Within HSE06+D3(BJ), chlorine in P2_1/c, #14 (remark: doubtful: it relaxed to a cell whose proportions differ from the given one's by over 8%) is found to have a calculated minimum direct band gap of 4.247 eV. ZrIr2Zn in P4/mmm, #123 ((110) in-plane biaxial strain of +1.5%) was studied in vdW-DF3-opt1, where its density of electronic states g(E) within roughly 0.2 eV on either side of the Fermi level equals 0.237 states/eV per atom, its average vF equals 5.733 10⁵ m/s, its ΔE vs. the undeformed cell equals 8.683 meV per atom and its average of the two in-plane principal stresses (tension taken as positive) equals 6.061 GPa. Within DFT-PBEsol, BaAlP2O8 in P-3m1, #164 is found to have a formation energy per atom of -2.60 eV/atom. Within DFT-HSE06, BaCaTiSnO6 in F-43m, #216 is found to have a volumetric mass density of 5.745 g/cc, an average nearest-neighbor distance ⟨dNN⟩ of 2.133 Å, an a-axis lattice constant of 7.983 Å, a mean bond length at the Ba site for 12-fold coordination of 2.823 Å and a mean bond length at the Ca site for 12-fold coordination of 2.823 Å. Within DFT-PBEsol, Zr4Pd4LiAg3 in Imm2 is found to have a volume per atom of 17.3 A^3/atom. BaPb3O4 in I4mm, #107 (-0.75% [100] uniaxial strain) was studied in DFT-r2SCAN (remark: without LO-TO splitting), where its maximum zone-center phonon frequency (no LO-TO splitting) equals 472 cm⁻¹. Within DFT-r2SCAN, Rb2HfBr4I2 in C2/m, #12 is found to have a calculated minimum direct band gap of 3.199 eV. Sn3Si2 in Imm2 (-0.5% uniaxial strain along [010]) was studied in r2SCAN+D3(BJ), where its density of electronic states g(E) within roughly 0.2 eV on either side of the Fermi level equals 0.040 states/eV per atom.